Calculated properties

Within LDA on r2SCAN+rVV10 geometries, Hf in place of Al at the 180° domain wall on (21-30) in wurtzite AlN (an IDB* with a kink every 2½ cells, whose step moves those kinks, at +4% biaxial strain across the polar axis, charge +1, one defect per 83 Å² of wall) (remark: not checked against measurements; uncorrected for its images' field, which can attract the wall) is found to have a domain-wall step barrier through the defect, easier direction of 0.388 eV, a domain-wall step barrier through the defect, harder direction of 0.393 eV, an overall energy barrier for the domain wall to pass the defect, easier direction of 0.745 eV and a ΔE_barrier for the DW to pass the defect, overall, harder direction of 0.759 eV.